Simulation summary

V_As+Cl near the interface of Al2O3 and As-terminated In0.5Ga0.5As(001), 1.1 Å beneath the top (001) surface of In0.5Ga0.5As, As-terminated, in contact with Al2O3, interface 1 by r²SCAN (remark: one site in one model; shallow levels aren't counted) => stable charge across the gap of In0.5Ga0.5As 2 e